We ran HSE06 on a substitutional chlorine impurity (Cl_O) in an amorphous oxide of In and Ga in the atomic ratio 3:1 (remark: a learned potential made the glass; not checked against measurements; some sites trap no further electrons; some of its traps are shallow in r2SCAN, and may ionise in a larger cell) and found that its site-to-site standard deviation of the +1/-1 thermodynamic transition level is 0.41 eV. When the reaction O-H* + Hf(NMe2)4 → O-Hf(NMe2)3* + HNMe2 (Hf(NMe2)4 = tetrakis(dimethylamido)hafnium) at a full inhibitor layer of benzotriazole (bound by benzotriazole + OH* → C6H4N3* + H2O; 2.1 per nm²), less one molecule per cell, on a-SiO2 with a surface OH coverage of 4.1 per nm² (1.45 nm² cell, gas at 10 Pa) is calculated with transition-state theory on optB88-vdW//r2SCAN+rVV10 (remark: not checked against measurements; one patch of a glass that a learned potential made; the reference layer relaxed to a lower form; the slab has a lower form; with estimated vibrations), the log10 of the net rate per site in s⁻¹ at 150 °C, for this reaction in the absence of competing ones is 4.0, the log10 of the net rate per site in s⁻¹ at 250 °C, for this reaction in the absence of competing ones is 2.9 and the log10 of the net rate per site in s⁻¹ at 350 °C, for this reaction in the absence of competing ones is 1.9. When Br_i in alpha-Al2O3 (space group R-3c) (in the lowest form on its migration path) is calculated with r²SCAN (remark: a rival form or path lies close; not checked against measurements), the lowest principal value of the defect elastic dipole, q = +1, Fermi energy at the valence-band maximum (expansion positive) is 29.0 eV, the middle eigenvalue of the elastic dipole tensor, charge state +1, E_F at the valence band maximum (positive for lattice expansion) is 44.9 eV and the largest elastic dipole eigenvalue at charge +1, Fermi energy at the valence-band maximum (positive if the lattice expands) is 51.9 eV. We ran HSE06 on r2SCAN geometries on InP (F-43m) with a substitutional selenium concentration of 1.2×10²¹ cm⁻³ (6.25% of the phosphorus sublattice) (periodic array of neutral dopants, at the undoped r2SCAN+rVV10 lattice, no spin-orbit coupling) (remark: not checked against measurements) and found that its rms electron–defect scattering matrix element of the dopant multiplied by supercell volume Ω, for q = 1.07 Å⁻¹ at 0.81 eV from the conduction band edge is 47 eV Å³.